Calculated properties

r2SCAN+rVV10 run on Y2O4 (space group No. 12) finished: shear modulus μ = 45 GPa, modulus of elasticity = 123 GPa
r²SCAN run on PaTlO3 (space group No. 221) finished: shear modulus μ = 61 GPa, modulus of elasticity = 161 GPa
r²SCAN run on Ta2NaCN2 (space group No. 164) finished: shear modulus μ = 115 GPa, modulus of elasticity = 287 GPa
r²SCAN run on Hf2ScN3 (space group No. 164) finished: shear modulus μ = 183 GPa, modulus of elasticity = 443 GPa